Computed values

Within DFT (r2SCAN), the (110) surface of Heusler VMn2Al (Fm-3m) (8.1 Å film) (remark: doubtful) is found to have a net magnetic moment μ of 0.97 μ_B/atom.
Within DFT (r2SCAN), fcc Ni is found to have a net magnetic moment μ of 0.77 μ_B/atom. In the lab, it shows a saturation moment per atom of 0.6 μB (bulk).
The (1 1 0) surface plane of FeMnNi (I4mm) (thickness t = 3.5 Å) was studied in DFT (PBE) (remark: not the ground state), where its net magnetic moment μ equals 2.49 μ_B/atom.
A (11-20)-oriented slab of AgCo (slab thickness ca. 8 Å, Miller indices {110} in the underlying cubic lattice, Pd substitution at the outermost Ag positions) was studied in DFT-LDA, where its net magnetic moment μ equals 0.95 μ_B/atom.
Within DFT (PBEsol), a (111) film of PtNi3 (about 8 Å thick, with Ge for the outermost Pt) is found to have a net magnetic moment μ of 0.35 μ_B/atom.
Within DFT (PBE), the (1 0 0) surface plane of GaMnNi2 (I4/mmm) (thickness t = 3.7 Å) is found to have a net magnetic moment μ of 1.12 μ_B/atom.
Within DFT (PBE), HfO8TiV2 (Cm) is found to have a net magnetic moment μ of 0.17 μ_B/atom.
Within DFT-LDA, an isolated sheet of Mn2PSbSe6 (R3) (2L) is found to have a net magnetic moment μ of 0.80 μ_B/atom.
The (1 1 0) surface plane of Fe2MnNi3 (Pmmm) (thickness t = 6.1 Å) was studied in DFT (PBEsol), where its net magnetic moment μ equals 1.84 μ_B/atom.
Fe2B (I4/mcm) was studied in DFT-LDA, where its net magnetic moment μ equals 1.20 μ_B/atom. When it is measured, the saturation moment per atom is 1.28 μB (Al2Cu type, bulk magnetic measurements).
CuO6V2 (P-1) was studied in LDA+U, where its net magnetic moment μ equals 0.11 μ_B/atom.
The (11-20) surface plane of CoIrRu (P3m1) (thickness t = 6.6 Å) was studied in DFT-LDA, where its net magnetic moment μ equals 0.45 μ_B/atom.